Computed values

compound; system; method; charge on each chlorine atom by Hirshfeld partitioning [e]; per-atom Cl Hirshfeld spin population
gaseous Cl2⁺; doublet, cation of: chlorine; ωB97X-D3(BJ); 0.50; 0.50